Calculated properties

Q: What does r2SCAN+rVV10 give for CsCuPaS₄ (#11)?
A: The minimum copper–sulfur bond distance d_min is 2.24 Å, the minimum protactinium–sulfur bond distance d_min is 2.56 Å and the minimum cesium–sulfur bond distance d_min is 3.32 Å.

Q: What does r²SCAN give for Ba₂CuSn₃ (#69)?
A: The shear modulus μ is 28.5 GPa, the Young modulus is 69.7 GPa, the Poisson's ratio is 0.22, the mass per unit volume is 5.86 g/cm³, the bulk modulus (K) is 40.0 GPa and the universal elastic anisotropy index is 0.27.